First-principles data

Task: estimate the WC result for a neutral Cl vacancy in H6CoN2Cl2 [Imma] (44-atom cell) (remark: doubtful: the moment doesn't fit the electron count, so bands are partly filled on this k-mesh).
Answer: M_tot per cell 5.403 Bohr magnetons and maximum spin magnetic moment on a single atom 1.892 Bohr magnetons

Task: estimate the r2SCAN result for Pd_Pt in V₇Pt [Im-3m, #229] (1 of 4 replaced).
Answer: N(E) within ~0.4 eV of EF 1.147 states/eV per atom

Q: What does SevenNet-l3i5 (machine-learned potential) give for Cd₂HgS₂Te(100) [I-4m2, #119] (8.6 Å thin film)?
A: The specific surface energy is 0.2 J m⁻².

Q: What does HSE06+D3 give for strontium dithionate [R3, #146]?
A: The theoretical direct band gap is 7.402 eV.

Q: What does r2SCAN give for ZnBi₂O₆(10-10) [P-31m, #162] (9.5 Å thin film)?
A: The electron affinity χ is 6.4 eV.

Task: estimate the PBEsol+DMFT result for CrAlF6 [P-31c].
Answer: highest long-lived on-site d-electron moment in the paramagnetic (PM) phase 2.947 Bohr magnetons and maximum short-time (τ = 0) d-shell moment 3.028 Bohr magnetons

Task: estimate the HSE06 result for Y₂ScAg(110) [P4/mmm, #123] (9.9 Å thin film).
Answer: N(E) within ~0.2 eV of EF 0.889 states/eV per atom

Task: estimate the r2SCAN+D3(BJ)-ATM+SOC result for the (100) surface of BaAu2InBi [I-4m2] (7.0 Å film).
Answer: electron work function 3.7 eV